First-principles data

With r²SCAN-D4/SMD//B3LYP-D4, we obtain for the aqueous In(OH)F(H2O)-OIn(OH)2(H2O) + HF2⁻ reaction (In–O cleavage, In2O3 cluster model) (3 further explicit waters, etchant at 1 mol/L, a path on which the metal first binds the new group) (remark: this method missed its lab check; rough, as its top isn't a saddle; the metal has fewer neighbors than in many solids, so may react far more easily than its film; the metal may hold too few waters; ωB97M-V's barriers on metals are below measured ones; forms with a further bridge, which can be much lower, were left out) a Gibbs energy barrier at 25 °C (largest rise from the reactants or any minimum reached first) of 38.1 kJ/mol and a log10 of the Eyring rate per bond in s⁻¹ (25 °C, 1 mol/L of etchant) of 6.1. Calculations on the reaction Ru(chd)(CO)* → Ru(CO)* + chd* on Al-terminated RuAl(100) (chd: 1,3-cyclohexadiene) with rev-vdW-DF2 (remark: this method puts whole depositions too far uphill) yield a reaction energy (each species adsorbed separately) of 0.67 eV. Calculations on the gas-phase dissociation Mo(cod)(CO)2 → Mo(CO)2 + cod (cod: 1,5-cyclooctadiene) with r²SCAN-D4//ωB97X-D3(BJ) (remark: not checked against measurements; a ground state's spin is unsure) yield a bond dissociation energy at 0 K of 2.96 eV. Calculations on diffusion of interstitial F in wurtzite ZnO (No. 186) (path: the lowest for long-range travel within one plane, charge -1) with r2SCAN (remark: a rival form or path lies close; not checked against measurements) yield a migration barrier at a hydrostatic volume change of -1.5% of 0.713 eV, a migration barrier at a hydrostatic volume change of +1.5% of 0.674 eV, a migration barrier at -2% biaxial strain in the (001) plane of 0.738 eV, a migration barrier at +2% biaxial strain in the (001) plane of 0.623 eV, a migration barrier at -1% strain under uniaxial stress along [100] in the most favourable orientation of 0.671 eV and a migration barrier at +1% strain under uniaxial stress along [100] in the most favourable orientation of 0.657 eV.